Simulation summary

Within r2SCAN+rVV10 with HSE06 band edges, R-3 Ba2BiSbO6(10-14) on I-42d CuGaSe2(101) is found to have a valence offset (film less substrate) of -1.08 eV and a conduction offset (film less substrate) of 0.260 eV.
GaS (0001) (P6₃/mmc)/CaBr₂ (100) (Pnnm) was studied in r2SCAN+rVV10 with HSE06 band edges, where its valence offset (film less substrate) equals 2.37 eV and its conduction offset (film less substrate) equals -1.24 eV.